Pb₈Se₃Te₅ (space group P-4m2, #115), Teᵢ×, 32 atoms per supercell, pure elements as reference
functional: PBEsol
defect formation enthalpy ΔHf: 1.77 eV